First-principles data

With rev-vdW-DF2, we obtain for the decomposition of adsorbed SiIOC(CH$_3$)(CHC(CH$_3$)(O)) to adsorbed SiOC(CH$_3$)(CHC(CH$_3$)(O)) and an adsorbed iodine atom on the silicon-terminated (011) surface of IrSi (indexed with b < a < c) a d(Si–I) at the transition state for the bond being cleaved of 4.83 angstrom, a rigid-slab imaginary frequency at the first-order saddle point, given as a positive number of 31 cm⁻¹, a net atomic Bader charges summed over the adsorbate in the transition state of -0.62 e and a zero-point energy contribution to the forward activation barrier of -0.02 eV. Calculations on bond scission in SiFI* yielding SiF* + I* on hexagonal MoSi$_2$(10-11) terminated by Si atoms with rev-vdW-DF2 (remark: the surface itself rearranges) yield a d(Si–I) at the transition state for the bond being cleaved of 3.26 angstrom, a rigid-slab imaginary frequency at the first-order saddle point, given as a positive number of 67 cm⁻¹, a net atomic Bader charges summed over the adsorbate in the transition state of -0.31 e and a zero-point energy contribution to the forward activation barrier of -0.01 eV. With rev-vdW-DF2, we obtain for the reaction SiH2I2* → SiH2I* + I* on Si-terminated PtSi(011) (axes b < a < c) precovered with 3.8 CH2CHCH2 per nm² (1.58 nm² surface supercell) (remark: the barrier may be too high, as the path starts above the reactants' lowest state) a d(Si–I) at the transition state for the bond being cleaved of 2.72 angstrom, a rigid-slab imaginary frequency at the first-order saddle point, given as a positive number of 212 cm⁻¹, a net atomic Bader charges summed over the adsorbate in the transition state of 0.01 e and a zero-point energy contribution to the forward activation barrier of -0.05 eV. Calculations on splitting of chemisorbed SiIOCH$_3$ into adsorbed SiOCH$_3$ and an iodine adatom on Si-terminated NbSi$_2$(10-12) with rev-vdW-DF2 yield a d(Si–I) at the transition state for the bond being cleaved of 3.04 angstrom, a rigid-slab imaginary frequency at the first-order saddle point, given as a positive number of 57 cm⁻¹, a net atomic Bader charges summed over the adsorbate in the transition state of -0.28 e and a zero-point energy contribution to the forward activation barrier of -0.02 eV. Calculations on SiICH2CHCH2(a) → SiCH2CHCH2(a) + I(a) on the Si-terminated (111) face of NiSi2 with rev-vdW-DF2 yield a d(Si–I) at the transition state for the bond being cleaved of 3.06 angstrom, a rigid-slab imaginary frequency at the first-order saddle point, given as a positive number of 52 cm⁻¹, a net atomic Bader charges summed over the adsorbate in the transition state of -1.16 e and a zero-point energy contribution to the forward activation barrier of -0.01 eV. With rev-vdW-DF2, we obtain for the TiSi(210) surface reaction SiBr$_3$I* → SiBr$_3$* + I* (Si-terminated slab, cell edges b < c < a) (remark: it probably has a faster way to split; DFT didn't follow the whole path) a d(Si–I) at the transition state for the bond being cleaved of 2.59 angstrom, a rigid-slab imaginary frequency at the first-order saddle point, given as a positive number of 20 cm⁻¹, a net atomic Bader charges summed over the adsorbate in the transition state of -0.32 e and a zero-point energy contribution to the forward activation barrier of -0.02 eV. With rev-vdW-DF2, we obtain for the reaction SiFI3* → SiFI2* + I* on Si-terminated tetragonal WSi2(112) (remark: the saddle is mainly another motion than the bond's breaking) a d(Si–I) at the transition state for the bond being cleaved of 2.51 angstrom, a rigid-slab imaginary frequency at the first-order saddle point, given as a positive number of 82 cm⁻¹, a net atomic Bader charges summed over the adsorbate in the transition state of -0.14 e and a zero-point energy contribution to the forward activation barrier of -0.01 eV.